Calculated properties

Al3Rh (#136) by BEEF-vdW -> N(E) within ~0.4 eV of E_F 0.224 states/eV per atom